First-principles data

1. Sc2S2Te (Immm), +1.5% biaxial strain in the (100) plane: DFT (PBEsol) (remark: doubtful) static dielectric constant ε0 22.5
2. BaSn2Te3 (P-3m1): DFT (PBEsol) elastic Debye temperature θD 199.0 K
3. NaLiSn2F6 (R3): HISS+SOC (remark: doubtful) calculated electronic band gap 5.52 eV
4. Mg4BeSe2Te3 (Imm2): TASK average electron effective mass 0.43 m0
5. CrGe (P213), +1.5% biaxial strain in the (001) plane: hybrid DFT (HSE06) (remark: doubtful) frequency of the lowest Γ-point optical mode (negative values denote imaginary frequencies) -58.08 cm^-1
6. Ba4C3F (Pm-3m), on the lattice of Ba4O3F: DFT-LDA density of states within about 0.2 eV of the Fermi energy 1.186 states/eV per atom
7. Ti6Cd2Cu (Fmmm): DFT (PBEsol) formation enthalpy -0.07 eV atom⁻¹
8. Ca2GaAl (R3m): HSE06+D3(BJ) formation enthalpy -0.28 eV atom⁻¹
9. BaPd2Al (P63/mmc): SevenNet-l3i5 (machine-learned potential) average volume per atom 24.5 Å3/atom
10. CdAl4As4Se (R3m): DFT-LDA orientationally averaged effective hole mass (harmonic average) 0.255 m0
11. RbLi2OCl (P4/mmm): DFT (PBEsol) orientationally averaged effective hole mass (harmonic average) 1.597 m0, polycrystalline shear modulus in the Voigt-Reuss-Hill approximation 16.92 GPa, modulus of elasticity (Hill average) 43.38 GPa, highest Γ-point phonon frequency of the simulation cell 447.8 cm^-1, median optical transition energy E_med 8.212 eV, Poisson's ratio (Voigt–Reuss–Hill average) 0.282
12. Rb2KTlI4 (P2/m): LMBJ (remark: doubtful) orientationally averaged effective hole mass (harmonic average) 2.056 m0
13. Sc3GaAl2N6 (P-3m1): PET-OMAD-S (machine-learned potential) frequency of the lowest Γ-point optical mode (negative values denote imaginary frequencies) 96.07 cm^-1, κl,avg (300 K) 11.64 W m-1 K-1, κL perpendicular to c at 300 K 12.75 W m-1 K-1, κL along the c axis at 300 K 9.419 W m-1 K-1, κl,avg (300 K, no isotope scattering) 11.68 W m-1 K-1
14. Sr2As2O2S3 (C2/m): MACE-MPA-0+D3(BJ) (machine-learned potential) formation enthalpy -1.61 eV atom⁻¹
15. Li2SrTe2 (P-3m1): DFT-LDA calculated electronic band gap 2.32 eV
16. La2SbAs (P4/mmm): rev-vdW-DF2 calculated electronic band gap 0.00 eV
17. Mg2CdHgSe4 (Pm), +1.5% biaxial strain in the (100) plane: DD-RSH-CAM calculated electronic band gap 2.29 eV
18. BiSbSe3 (Pmn21): M06 calculated minimum vertical band gap 2.177 eV
19. BaAuGe (P-6m2): hybrid DFT (HSE06) density of states within about 0.2 eV of the Fermi energy 0.657 states/eV per atom, average vF 4.397 10⁵ m/s
20. Pb2BiNbO6 (R3): DFT (r2SCAN) orientationally averaged effective hole mass (harmonic average) 0.663 m0
21. TiV2Cu (F-43m): vdW-DF-cx density of states within about 0.2 eV of the Fermi energy 1.106 states/eV per atom, average vF 2.358 10⁵ m/s
22. Sr2Au4ZnAgAl4 (C2/m), at 2 GPa: DFT (r2SCAN) frequency of the lowest Γ-point optical mode (negative values denote imaginary frequencies) 46.81 cm^-1
23. PdInAgCu (P4mm): DFT (r2SCAN) average volume per atom 16.3 Å3/atom
24. Sc3SiTeSe (Imm2): mBEEF density of states within about 0.4 eV of the Fermi energy 0.381 states/eV per atom, mixing energy relative to Sc3SiSe2 and Sc3SiTe2 in the Immm structure 20.21 meV/atom
25. Ga3BN2P2 (P-4m2): PET-OMAD-S (machine-learned potential) (remark: without LO-TO splitting) top zone-centre optical mode 703 cm^-1
26. BeCd2ZnSe4 (R3m): DFT (PBEsol) average electron effective mass 0.10 m0
27. TaRhP (P-62m): DFT (PBEsol) formation enthalpy -0.88 eV atom⁻¹
28. Rb2NaLiTe2 (P-4m2): SevenNet-l3i5 (machine-learned potential) average volume per atom 36.0 Å3/atom
29. LaCeIr2Ga6 (Amm2): DFT (PBEsol) formation enthalpy -0.64 eV atom⁻¹
30. Sn2Ge7Si (P1): HSE03 average electron effective mass 0.02 m0
31. Ni2AgSb (Fm-3m): BEEF-vdW stiffness matrix element C44 43.51 GPa, Poisson's ratio (Voigt–Reuss–Hill average) 0.395, longitudinal sound speed in the polycrystalline material 4.010 km/s, transverse acoustic velocity vT in polycrystalline form 1.669 km/s, elastic Debye temperature θD 226.8 K
32. LaYIn2O6 (Pmn21): DFT-LDA calculated electronic band gap 2.64 eV